{"formula": "ordered inverse spinel lithium iron(II) chloride", "xc": "r2SCAN+U+rVV10", "maximum on-site magnetic moment [Bohr magnetons]": 3.60, "Js [T]": 0.00, "FM stabilisation energy against the most favourable competing order [meV per magnetic atom]": -1}
{"formula": "Ca16PdSi7O32", "sg": "No. 8", "xc": "r2SCAN", "remark": "the magnetic order is undecided", "maximum on-site magnetic moment [Bohr magnetons]": 0.71, "Js [T]": 0.03, "FM stabilisation energy against the most favourable competing order [meV per magnetic atom]": 0.0}
{"formula": "Sm2TmSi2", "sg": "No. 127", "xc": "r2SCAN", "remark": "4f moments left out; the magnetic order is undecided", "maximum on-site magnetic moment [Bohr magnetons]": 0.07, "Js [T]": 0.04, "magnitude of the spin polarisation P at the Fermi energy [%]": 0.00, "FM stabilisation energy against the most favourable competing order [meV per magnetic atom]": 1}
{"formula": "TiVSiC", "sg": "No. 187", "xc": "r2SCAN", "remark": "the magnetic order is undecided", "maximum on-site magnetic moment [Bohr magnetons]": 0.32, "Js [T]": 0.00, "magnitude of the spin polarisation P at the Fermi energy [%]": 0.00, "FM stabilisation energy against the most favourable competing order [meV per magnetic atom]": -3}
{"formula": "Ca5CuO6", "sg": "C2/m", "xc": "r2SCAN+U", "maximum on-site magnetic moment [Bohr magnetons]": 0.67, "Js [T]": 0.00, "FM stabilisation energy against the most favourable competing order [meV per magnetic atom]": -1}
{"formula": "TaFe2B2", "sg": "Cmmm", "xc": "r2SCAN+rVV10", "maximum on-site magnetic moment [Bohr magnetons]": 2.47, "Js [T]": 0.00, "magnitude of the spin polarisation P at the Fermi energy [%]": 0.00, "FM stabilisation energy against the most favourable competing order [meV per magnetic atom]": -73}
{"formula": "EuAl2Se4", "sg": "No. 66", "xc": "r2SCAN", "remark": "the magnetic order is undecided", "maximum on-site magnetic moment [Bohr magnetons]": 6.93, "Js [T]": 0.44, "FM stabilisation energy against the most favourable competing order [meV per magnetic atom]": 0.0}
{"formula": "LaBi3Ni4O12", "sg": "No. 1", "xc": "r2SCANh", "maximum on-site magnetic moment [Bohr magnetons]": 1.65, "Js [T]": 0.00, "FM stabilisation energy against the most favourable competing order [meV per magnetic atom]": -71}